DFT results

crystal  system  functional  remark  result
amorphous MoO3 with 4.1 OH per nm² (a model of molybdenum's native oxide)  reaction [C2H3O2]* + Hf(NMe2)4 → NMe2* + [C2H3O2]Hf(NMe2)3* (Hf(NMe2)4 = tetrakis(dimethylamido)hafnium) at a full inhibitor layer of acetic acid (bound by AcOH + OH* → C2H3O2* + H2O; 4.1 per nm²), less one molecule per cell,, 1.46 nm² cell  optB88-vdW//r2SCAN+rVV10  not checked against measurements; from a constrained structure, not a true saddle; its electronic state is in doubt; one patch of a glass that a learned potential made; the reference layer relaxed to a lower form  activation barrier (from the adsorbed state) 0.29 eV
added Mo atom in a-W64B20N16  relaxation started from the biggest holes in the network, averaged over sites  PBEsol on r2SCAN geometries  not checked against measurements; a learned potential made the glass  solution energy (against bulk Mo) 0.41 eV
gas-phase abstraction Cu(iPr-amd) + CH3 → Cu(CH3CH(CH2)NC(CH3)NCH(CH3)CH3) + CH4  iPr-amd: N,N'-diisopropylacetamidinate  r2SCAN-D4//ωB97X-D3(BJ)  the same calculation in ωB97M-V missed its lab check on activation energies  activation enthalpy at 298 K (from separated reactants, doublet path) -13.8 kJ/mol
2H-phase WSe2 (P63/mmc) with 2% Nb-for-W substitution (dopant concentration 3.2×10²⁰ cm⁻³)  periodically doped bulk layered solid, neutral dopants, cell held at the pristine r2SCAN+rVV10 size and shape, no spin-orbit interaction  LAK on r2SCAN+rVV10 geometries  not checked against measurements  Fermi level below the valence band edge (undoped host with as many holes in rigid bands) 0.207 eV; density of states at the Fermi level (undoped host with as many holes in rigid bands) 2.4e+21 per eV per cm³
CH2CN* + O* → CHCN* + OH* on Mo(110)  -  r2SCAN+rVV10//rev-vdW-DF2  not checked against measurements  reaction energy (each species adsorbed separately) 0.81 eV
SiGe (F-43m) with Sn on 6.25% of the Si sites (1.5×10²¹ cm⁻³)  ordered alloy, periodic array of neutral dopants, at the undoped r2SCAN lattice, no spin-orbit coupling  HSE06 on r2SCAN geometries  not checked against measurements  number of free carriers per dopant in the host's bands 0.00; calculated band gap of the undoped host 1.091 eV; calculated gap between the doped cell's filled and empty bands (at the sampled k-points) 1.029 eV
otherwise H-passivated Si(001)-2×1 surface  reaction Ge2H6(g) → GeH3* + GeH3* (dissociative adsorption) at the two atoms of one dimer (bare Si and bare Si), surface cell area 2.36 nm²  rev-vdW-DF2//r2SCAN+rVV10  not checked against measurements  adsorption energy before reaction (negative if bound) -0.52 eV; reaction energy (from the separated reactants to the product) -2.49 eV
a single Ru adatom on Ta(110) with W in a quarter of its top layer  -  r2SCAN+rVV10  the added element's arrangement is assumed  distance to the nearest Ta atom (at the easiest hop's saddle) 2.35 Å; height above the clean surface's outermost atom (at the easiest hop's saddle) 1.77 Å; Bader charge (at the easiest hop's saddle) -0.81 e; magnitude of its Hirshfeld spin moment (at the easiest hop's saddle) 0.00 μB